First-principles data

We ran r²SCAN+rVV10 on Cu2Bi2LaO4Te2 (I4/mmm, #139) and found that its EFG tensor eigenvalue Vzz for La is -11.5 ×10²¹ V/m², its asymmetry parameter η of the La EFG tensor is 0.00, its unsigned quadrupole coupling constant (QCC) of La is 57.2 MHz, its highest NQR transition frequency for La is 12.3 MHz, its EFG tensor eigenvalue Vzz for Bi is -21.5 ×10²¹ V/m² and its asymmetry parameter η of the Bi EFG tensor is 0.00.
We ran r2SCAN on Sn2IrCa2 (C2/m, #12) and found that its worst-axis ρ0λ is 39.5 ×10⁻¹⁶ Ω m².